DFT (PBE) gives the (1 0 0) ZrNiSi2 surface [Pmn21] (3.9 Å thick film) a mean distance to the nearest neighbour of 2.428 Å, a distance between the film's outermost nuclei of 2.317 Å and a shortest distance between two atoms of 2.306 Å.

DFT (PBE) predicts that the (0001) surface of hcp Pb [P63/mmc] (8.8 Å film) has a mean distance to the nearest neighbour of 3.539 Å, a distance between the film's outermost nuclei of 5.839 Å and a shortest distance between two atoms of 3.539 Å.

DFT (PBE) predicts that the (1 0 0) NaAu2CdGe2 surface [Imm2] (6.4 Å thick film) has a mean distance to the nearest neighbour of 2.689 Å, a distance between the film's outermost nuclei of 4.977 Å and a shortest distance between two atoms of 2.545 Å.

PBE+D3(BJ) gives a nanosheet of TiS2 [P-3m1] (4-layer slab) a mean distance to the nearest neighbour of 2.412 Å, a height between the outermost atoms of 19.59 Å and a mean spacing of the layers of 5.571 Å.

DFT (PBE) predicts that the (1 1 0) RuPtAuCu surface [Pmm2] (9.0 Å thick film) has a mean distance to the nearest neighbour of 2.591 Å, a distance between the film's outermost nuclei of 7.122 Å and a shortest distance between two atoms of 2.379 Å.

DFT (PBEsol) gives the (1 1 0) CsCl-type RbI surface (12.3 Å thick film) a mean distance to the nearest neighbour of 3.728 Å, a distance between the film's outermost nuclei of 9.281 Å and a shortest distance between two atoms of 3.700 Å.

DFT (PBEsol) gives the (001) surface of rock-salt ZrC [Fm-3m] (14.0 Å film) a mean distance to the nearest neighbour of 2.288 Å, a distance between the film's outermost nuclei of 11.65 Å and a shortest distance between two atoms of 2.228 Å.

DFT (PBEsol) predicts that the (010) surface of Ti2N2O [Cmc21] (12.0 Å film) has a mean distance to the nearest neighbour of 1.820 Å, a distance between the film's outermost nuclei of 11.69 Å and a shortest distance between two atoms of 1.752 Å.